compound  symmetry  method  energy of formation [eV/atom]
Cd4SeS3  I4/mmm  r²SCAN  -0.70